Simulation summary

Compound, Symmetry, Functional, Formation energy from the elements [eV atom⁻¹]
orthorhombic ordered CaGe0.75Si0.25, Pmm2, r2SCAN, -0.72
monoclinic In3ClF2, P2_1/m, r2SCAN+rVV10, -1.57
NH4NaLi2Lu3Be2F17, P31c, r2SCAN, -3.23
V5CuB6, Amm2, r2SCAN, -0.73
orthorhombic Ni3Be2ZnGe, Cmcm, r2SCAN, -0.29
tetragonal Mn3Fe3Co2Ni4, P4/mmm, r2SCAN, -0.21
monoclinic Y3BiTa2O12, P2/c, PBEsol, -2.92
tetragonal Zr3Te, I-4, r2SCAN, -0.58